Simulation summary

ZrHfSi2O8 in I-4m2, H_i[0] center, 36-atom supercell, elemental reference states by DFT (PBE) => defect formation energy 3.11 eV
Zr2Ge2PCl in P4mm, Sn_Ge center, on 1 of 8 sublattice sites by revPBE (remark: doubtful: it includes the strain energy of another functional's geometry) => substitution energy 0.86 eV